CCSD(T)//ωB97X-D3(BJ) gives the gas-phase dissociative ionization e⁻ + MoEtCl → MoCl⁺ + C2H5 + 2 e⁻ (remark: not checked against measurements) a thermodynamic threshold (T = 0 K) of 10.70 eV.

ωB97X-D3(BJ) gives the reactant complex (RC) for the abstraction WF6(g) + CH3(g) → WF5(g) + CH3F(g) (doublet spin state) a S − ΣS(free reactants) at 298 K, 1 bar of -69.2 J/(mol K), a net charge of the first reactant fragment from Hirshfeld population analysis of -0.01 e and a sum of atomic spin populations over the first reactant of 0.03.

optB88-vdW//rev-vdW-DF2 predicts that the F-transfer step from adsorbed MoOF2 to the Mo(110) surface, MoOF2* → MoOF* + F* (remark: the same calculation in rev-vdW-DF2 missed its lab check) has a transition-state energy relative to the adsorbed reactant of 0.47 eV.

ωB97M-V/SMD//B3LYP-D4 gives the aqueous cleavage of the Ga-O bond of Ga(OH)2(H2O)-OIn(OH)2(H2O) (a cluster model of an oxide of In, Ga, Zn or Sn, such as IGZO or ITO) by HF (3 further explicit waters, etchant at 1 mol/L, a path on which the metal first binds the new group) (remark: this method missed its lab check; the metal has fewer neighbors than in many solids, so may react far more easily than its film; the metal may hold too few waters; ωB97M-V's barriers on metals are below measured ones; forms with a further bridge, which can be much lower, were left out) a Gibbs free energy barrier at 25 °C (largest rise from the reactants or any preceding minimum) of 27.1 kJ mol⁻¹ and a decadic logarithm of the Eyring–Polanyi rate per bond in s⁻¹ at 25 °C with etchant at 1 mol dm⁻³ of 8.0.

scalar-relativistic ωB97M-V predicts that a neutral Ga atom interacting with a neutral Br atom in vacuum (lowest-energy state found, classical scattering from the repulsive branch, as a function of c.m. collision energy) (remark: not checked against measurements) has a σ_m at 100 eV of 3.93 Å², a σ_m at 300 eV of 2.44 Å², a σ_m at 1000 eV of 1.37 Å² and a σ_m at 3000 eV of 0.709 Å².

r²SCAN+rVV10 predicts that the reaction O-H* + MoCp2H2 → O-MoH2(C5H5)* + CpH (MoCp2H2 = bis(cyclopentadienyl)dihydridomolybdenum) at a full inhibitor layer of acetic acid (bound by AcOH + OH* → C2H3O2* + H2O; 5.4 per nm²), less one molecule per cell, on a-Al2O3 with a surface OH coverage of 7.2 per nm² (in-plane cell area 1.11 nm²) (remark: not checked against measurements; one patch of a glass that a learned potential made; the reference layer relaxed to a lower form; the separated products may be too high; the slab has a lower form) has an energy of the separated products relative to the separated reactants of 1.54 eV.

r²SCAN on HSE06 geometries gives Al-site Ge in wurtzite aluminum nitride (charge 0, spin 1/2, about Cs symmetry, nucleus: N with 3 Al at 1.86 to 1.90 Å and 1 Ge at 1.99 Å, 1.99 Å from the atom with the most spin, mean of 2 alike) (remark: this charge is never the stable one; in a test radical the isotropic part was over 25% off the all-electron value) an isotropic hyperfine parameter A_iso of ¹⁴N of 83.0 MHz and an axial part b of the ¹⁴N hyperfine interaction (A∥ = a_iso + 2b) of 6.82 MHz.

r2SCAN meta-GGA gives an N vacancy near the interface of Si3N4 on the polar faces of Al0.25Ga0.75N (1.8 Å from the N-face Al0.25Ga0.75N (000-1) interface (interface 2) into the amorphous Si3N4, bonded to 3 Si) (remark: one site in one model; the carrier is trapped on other atoms nearby; the same calculation in HSE06 missed its lab check) an effective correlation energy U for defect charge q = +1 of 1.30 eV and an effective correlation energy U for defect charge q = 0 of -1.31 eV.

ωB97M-V//r²SCAN+rVV10 gives the HBr adsorption complex on Si0.5Ge0.5(100)-(2x1) at an hydrogen coverage of one atom per dimer atom (molecularly adsorbed at 0.82 per nm²) (remark: not checked against measurements; one random arrangement of the alloy) a binding energy to the surface (negative if bound) of -0.22 eV.

r²SCAN ΔSCF on r²SCAN+rVV10 geometries predicts that a Hf atom (in C7H12HfNS; bonded to N, 5 C and S, and to O of the surface) of the adsorbed product of the step O-Hf(C5H5)(NMe2)2* + H2S → O-Hf(C5H5)(NMe2)(SH)* + HNMe2 (earlier: HfCp(NMe2)3 binds at O-H and loses NMe2 as HNMe2) on α-cristobalite SiO2(101) with 4.9 single silanols per nm² (coverage 0.61 per nm²) (remark: not checked against measurements; the product may have lower forms; less sure for a transition metal in a compound) has a core-level shift (CLS) of Hf 4f7/2 referenced to Hf with 3 N and 5 C bonded neighbors in the isolated HfCp(NMe2)3 molecule of 1.23 eV, an initial-state part of the Hf 4f7/2 shift (relative to Hf bonded to 3 N and 5 C in gaseous HfCp(NMe2)3) of 1.67 eV and a final-state (screening) part of the Hf 4f7/2 shift (relative to Hf bonded to 3 N and 5 C in gaseous HfCp(NMe2)3) of -0.44 eV.

BEEF-vdW on rescaled rev-vdW-DF2 geometries predicts that substitutional O at the Al site 4.2 Å below the Al/Ru-terminated RuAl(110) surface (O shifts off the site during geometry optimization) (remark: the same calculation in rev-vdW-DF2 missed its lab check on pure metals) has an O_Al defect formation energy with chemical potentials from gas-phase H2O minus H2 for O and the elemental solid for Al of 4.75 eV.

r2SCAN meta-GGA predicts that a neutral Si vacancy in titanium silicon carbide (Ti3SiC2) (space group P63/mmc, hexagonal) (remark: not checked against measurements) has an E_f (bulk Si reference) of 2.04 eV.

r2SCAN meta-GGA gives silicon at the coincidence interface joining Ru(0001) to bcc Ta(110) (energetically most stable site, one solute per 0.76 nm², matched 6:5 in surface cells, 19.5° rotated, Ta at 0.2% and -1.8% strain) (remark: an idealized interface, with no sites tried inside the Ta) a solute-to-nearest-Ru distance for the Si solute of 2.48 Å, a solute-to-nearest-Ta distance for the Si solute of 2.70 Å, a Q_Bader(Si solute) of 0.09 e and a volume of the Voronoi polyhedron around the Si solute of 14.0 Å3.

PBE0-D3(BJ)/SMD//B3LYP-D4 gives SiH2F-H oxidation at the Si-H bond (oxidant: HO2⁻, solvent: water) (3 more waters included explicitly, 1 mol dm⁻³ etchant, oxidation proceeds stepwise) (remark: this method missed its lab check) a G(reactant complex) − G(separated reactants) at 25 °C of 29.4 kJ mol⁻¹, a Gibbs energy of the addition intermediate at 25 °C measured from the isolated reactants of -34.7 kJ mol⁻¹, a Gibbs free energy of TS2 (H–O formation, Si–H and O–O cleavage, H transfer) relative to the separated reactants at 25 °C of 20.1 kJ mol⁻¹ and a ΔG_PC relative to isolated reactants (T = 25 °C) of -456.9 kJ mol⁻¹.

ωB97X-D3(BJ) predicts that the transition state of the gas-phase reaction MoO2Br2 + SiF(OH)(OSiH3)2 → MoO2(OSiF(OSiH3)2)Br + HBr (singlet path; second reactant: a molecular model of a silanol beside a fluoride; surface modeled: silica) has a distance between the Mo and Br atoms of the bond being broken of 2.85 Å, a Mayer bond order of the scissile molybdenum–bromine bond of 0.50, a distance between the H and O atoms of the bond being broken of 1.39 Å, a Mayer bond order of the scissile hydrogen–oxygen bond of 0.20, a length of the forming Mo–O bond of 2.00 Å and a Mayer bond order of the forming Mo-O bond of 0.59.

DFT (PBEsol) predicts that randomly placed Si atoms on W sites in WC (space group P-6m2) (5.9 per 100 lattice sites, or 12% of the W sites) (remark: some light atoms bonded to each other) has a mass density of 14.4 g/cm^3 and a relative volume difference from the pristine crystal with the same number of sites (uncertain by 0.5 percentage points or more) of -0.7 %.